HSE06+D3 predicts that HgMo2Te4 [R-3m] has a calculated electronic band gap of 1.03 eV.
HSE predicts that ordered KSn0.25Si1.75As3 [C2/c] has a calculated electronic band gap of 1.54 eV.
DD-r2SCANH with spin-orbit coupling gives LiGeBS4 [I-4] a calculated electronic band gap of 4.20 eV.
HSE gives (NO)(PF6) [P21] a calculated electronic band gap of 4.65 eV.
TASK gives GaBP2 [I-42d] a calculated electronic band gap of 1.41 eV.
r²SCAN gives MgPdSn [Pnma] a calculated electronic band gap of 0.00 eV.
HSE06+D3 predicts that Ga6Se5S4 [Pmmn] has a calculated electronic band gap of 1.83 eV.
HSE gives BeB7As7Te [Pmm2] a calculated electronic band gap of 0.69 eV.
r2SCAN+rVV10 predicts that ordered Mg0.25Hg0.5Cd0.25Se [I-42m] has a calculated electronic band gap of 0.64 eV.
HSE gives AgVO3 [R3c] a calculated electronic band gap of 2.90 eV.
r2SCAN+U gives TlFeO2 [Pnma] a calculated electronic band gap of 2.62 eV.
r2SCAN+U predicts that BaCoO2 [P3121] has a calculated electronic band gap of 1.91 eV.
HSE predicts that Pb2SnO6 [P42/mnm] has a calculated electronic band gap of 1.00 eV.
r2SCAN+rVV10 gives ZrNbMoO6(AsO4) [P42] a calculated electronic band gap of 1.87 eV.
HSE gives ordered Cs0.5Rb0.5Pb [I41/acd] a calculated electronic band gap of 0.78 eV.
r2SCANh predicts that CaPbZrTiO6 [P21] has a calculated electronic band gap of 3.46 eV.
r²SCAN gives TlCr3V2S8 [Cm] a calculated electronic band gap of 0.60 eV.
HSE06+D3 gives ZrS2 [P-3m1] a calculated electronic band gap of 1.38 eV. Experiment gives it a band gap of 1.82 eV.
r2SCANh gives Cs2LiTaO4 [Pca21] a calculated electronic band gap of 5.89 eV.
HSE predicts that ScSbS3 [R3m] has a calculated electronic band gap of 1.69 eV.
HSE gives ZnGa2Te4 [I-42m] a calculated electronic band gap of 1.30 eV. In the lab, ZnGa2Te4 (phase not stated) shows a band gap of 1.35 eV (298 K, defect chalcopyrite structure uncertain).
GGA-PBEsol predicts that NbW2C3 [P-6m2] has a calculated electronic band gap of 0.00 eV.
HSE gives NdSbSe [Pnma] (remark: 4f levels left out) a calculated electronic band gap of 0.41 eV.
HSE gives SiTe2 [Fdd2] a calculated electronic band gap of 1.97 eV.